Calculated properties

Formula	Symmetry	System	Method	Remark	Result
CuAu-I ordered InGaAs2	P-4m2	Be on Ga's site next to interstitial H, In and Ga in alternate (001) planes (the real alloy is mostly random), charge 0, Cs symmetry, local vibrational mode: the 5th highest of 6, a bend or wag of H across its bonds to As and Be	r2SCAN	the cell may be too small	harmonic wavenumber 416 cm-1; harmonic vibrational frequency of the deuterated defect (H → D) 306 cm-1
zinc-blende gallium monoarsenide	-	N(As)-V(As) complex, charge +1, C1 symmetry, local vibrational mode: the highest of 3, mainly a stretch of Ga-N	r2SCAN	the cell may be too small	harmonic wavenumber 522 cm-1; ω_harm (64-site cell, 1 k-point) 533 cm-1; localised-mode wavenumber in the harmonic approximation for ¹⁵N rather than ¹⁴N on the defect's N site 506 cm-1
otherwise H-covered Si(001)-2×1	-	band of the umbrella of GeH3 bonded to Ge (one mode per cell) at the reacting site after the step Ge2H6(g) → Ge2H5* + H* (at the two atoms of one dimer (bare Si and bare Ge)), 2.4 nm² cell	r2SCAN+rVV10	the product may have lower forms	harmonic wavenumber 785 cm-1; harmonic frequency with H replaced by D 562 cm-1
amorphous InGaZnO4 with 6.9 OH per nm²	-	band of the scissor of SiH2 bonded to N and O (one mode per cell) at the reacting site before the step O-H* + O-SiH2(NHtBu)* → (O)2SiH2* + tBuNH2 (earlier: SiH2(NHtBu)2 binds at O-H and loses NHtBu as tBuNH2), 1.2 nm² cell	r2SCAN+rVV10	such values missed their lab check in r2SCAN+rVV10; one small patch, and a learned potential made the glass	harmonic wavenumber 955 cm-1; harmonic frequency with H replaced by D 702 cm-1
(101)-oriented alpha-cristobalite SiO2 with 4.9 Q3 Si-OH surface sites per nm²	-	gain peak (mostly the umbrella of CH3 bonded to Ga) in the infrared difference spectrum (after less before, reacting groups only, field normal to the surface, 20 cm-1 line width) of the step O-SiMe3* + GaMe3 → O-GaMe2* + SiMe4 (earlier: SiMe3(NMe2) binds at O-H and loses NMe2 as HNMe2), 1.6 nm² cell	r2SCAN+rVV10	such values missed their lab check in r2SCAN+rVV10; the product may have lower forms	harmonic wavenumber 1229 cm-1
2H-aluminium nitride	-	V(N)-H(i) complex, charge -1, C1 but nearly Cs symmetry, local vibrational mode: the 2nd highest of 3	r2SCAN	-	harmonic wavenumber 1301 cm-1; harmonic vibrational frequency of the deuterated defect (H → D) 970 cm-1
hydroxylated (0001) face of La2O3 in the hexagonal phase with an areal density of 10.0 OH per nm²	-	band of the O-H stretch of hydrogen-bonded OH bonded to three La (one mode per cell) at the reacting site after the step O-H* + O-HfCl3* → (O)2HfCl2* + HCl (earlier: HfCl4 binds at O-H and loses Cl as HCl), 1.2 nm² cell	PBEsol	such values missed their lab check in r2SCAN+rVV10; one of several forms of this termination; the product may have lower forms	harmonic wavenumber 3229 cm-1
Mo(110) with no preadsorbed species	-	band of the umbrella of CH3 bonded to three Mo (mixed with the antisymmetric deformation of CH3 bonded to three Mo; one mode per cell) at the reacting site before the step Me* + H* → CH4 (earlier: CH4 dissociates at a bond to H), 1.1 nm² cell	rev-vdW-DF2	such values missed their lab check in r2SCAN+rVV10	harmonic wavenumber 1219 cm-1
bixbyite yttrium sesquioxide	-	O(i)-O(i) complex, charge -2, C1 symmetry, local vibrational mode: the 3rd highest of 4	RPBE at r2SCAN's lattice	its lab check passed, but had no case like this; may lie within the host's longitudinal optical band	harmonic wavenumber 632 cm-1
Ru(0001) with no preadsorbed species	-	band of the skeletal bend at CH bonded to two C and N (mixed with the skeletal bend at N bonded to two C and Ru; rock of CH3 bonded to C; the 3rd highest in wavenumber of 3 such; one mode per cell) at the reacting site after the step SiH3(NiPr2) → SiH3* + NiPr2*, 1.0 nm² cell	r2SCAN+rVV10	such values missed their lab check in r2SCAN+rVV10; the product may have lower forms	harmonic wavenumber 305 cm-1; harmonic frequency with H replaced by D 266 cm-1
zinc-blende indium monophosphide	F-43m, no. 216	P(In)-V(In) complex, charge -1, Cs symmetry, local vibrational mode: the 2nd highest of 10 found about its light atoms	HSE06 at r2SCAN's lattice	further local modes may be missing	ω_harm (64-site cell, 1 k-point) 382 cm-1
bare Ir(111)	-	band of the Ti-N stretch of N bonded to two C and Ti (one mode per cell) at the reacting site after the step Ti(NMe2)4 → Ti(NMe2)3* + NMe2*, 1.0 nm² cell	rev-vdW-DF2	such values missed their lab check in r2SCAN+rVV10; the product may have lower forms	harmonic wavenumber 553 cm-1
α-aluminum(III) oxide	R-3c, no. 167	C(O)-Y(Al) complex, charge +3, C1 symmetry, local vibrational mode: the 2nd highest of 2, mainly a stretch of O-C	PBEsol at r2SCAN's lattice	its lab check passed, but had no case like this	harmonic wavenumber 957 cm-1
MgO (magnesium monoxide)	Fm-3m, no. 225	Ti(Mg)-H(i) complex, charge -1, C3v symmetry, local vibrational mode: the highest of 2	PBEsol at r2SCAN's lattice	-	harmonic wavenumber 1958 cm-1
β-Si3N4(0001) with 6.0 NH2 and 6.0 NH per nm²	-	band of the antisymmetric N-H stretch of NH2 bonded to Hf (one mode per cell) at the reacting site before the step N-HfCl2(NH2)* + NH3 → N-HfCl(NH2)2* + HCl (earlier: HfCl4 binds at N-H and loses Cl as HCl, then NH3 replaces the grafted group's Cl with NH2, releasing HCl), 1.5 nm² cell	r2SCAN+rVV10	such values missed their lab check in r2SCAN+rVV10	harmonic wavenumber 3523 cm-1; ν_anh (Morse estimate) 3364 cm-1; harmonic frequency with H replaced by D 2592 cm-1
4H-carborundum	-	pair made of carbon on the silicon site and vanadium incorporated on the silicon sublattice, 4H polytype, charge 0, C1 symmetry, local vibrational mode: the highest of 6, mostly of atoms other than the defect's C, in a phonon gap	PBEsol at r2SCAN's lattice	its lab check passed, but had no case like this	ω_harm (96-site cell, 1 k-point) 717 cm-1
Cu(111) with no preadsorbed species	-	band of the antisymmetric N-C stretch of CH3 bonded to N (mixed with the rock of CH3 bonded to N; the lower in wavenumber of 2 such; one mode per cell) at the reacting site after the step SiMe3(NMe2) → SiMe3* + NMe2*, 0.9 nm² cell	rev-vdW-DF2	such values missed their lab check in r2SCAN+rVV10; the product may have lower forms	harmonic wavenumber 1007 cm-1
HfSiO4 (hafnium(IV) silicate)	I41/amd, no. 141	Si(Hf)-V(Hf) complex, charge -4, C2 symmetry, local vibrational mode: the 2nd highest of 3 found about its light atoms, in a phonon gap	HSE06 at r2SCAN's lattice	its lab check passed, but had no case like this	harmonic wavenumber 760 cm-1
SH/H-terminated Ge(100)-(2×1) (one of each per dimer, all SH on the same side of the dimer row)	-	band of the Mo-O stretch of O bonded to Mo (the higher in wavenumber of 2 such; one mode per cell) at the reacting site after the step S-H* + MoO2Cl2 → S-MoO2Cl* + HCl, 1.3 nm² cell	rev-vdW-DF2	the product may have lower forms	harmonic wavenumber 973 cm-1
B4 zinc monoxide	-	Li(Zn)-Si(Zn) complex, charge +1, Cs symmetry, local vibrational mode: the 3rd highest of 8 found about its light atoms	RPBE at r2SCAN's lattice	its lab check passed, but had no case like this; further local modes may be missing	harmonic wavenumber 810 cm-1
pristine m-ZrO2(-111) surface	-	gain peak (mostly the antisymmetric deformation of CH3 bonded to N; the lower in wavenumber of 2 such) in the infrared difference spectrum (after less before, reacting groups only, field normal to the surface, 20 cm-1 line width) of the step SiMe3(NMe2) → SiMe3* + NMe2*, 1.3 nm² cell	r2SCAN+rVV10	such values missed their lab check in r2SCAN+rVV10; the product may have lower forms	harmonic wavenumber 1509 cm-1
Si0.5Ge0.5(100)-(2×1), with one H on each dimer atom	-	band of the antisymmetric Hf-N stretch of N bonded to two C and Hf (mixed with the rock of CH3 bonded to C; one mode per cell) at the reacting site after the step Si-H* + Hf(NEtMe)4 → Si-Hf(NEtMe)3* + HNEtMe, 1.2 nm² cell	rev-vdW-DF2	one random arrangement of the alloy; the product may have lower forms	harmonic wavenumber 563 cm-1
2H-tungsten(IV) selenide	-	Mo(W)-P(Se) complex, 2H polytype, at the measured lattice, charge 0, Cs symmetry, local vibrational mode: the 3rd highest of 3, mainly a stretch of W-P	PBEsol	-	harmonic wavenumber 344 cm-1
hydroxylated m-HfO2(-111) with 2.3 terminal and 2.3 bridging OH groups per nm²	-	band of the antisymmetric Hf-O stretch of O bonded to three Hf and Si (mixed with the skeletal bend at Si bonded to three Cl and two O; one mode per cell) at the reacting site after the step O-H* + SiCl4 → O-SiCl3* + HCl, 1.3 nm² cell	rev-vdW-DF2	such values missed their lab check in r2SCAN+rVV10; the product may have lower forms; less sure, as it couples to atoms that were held	harmonic wavenumber 510 cm-1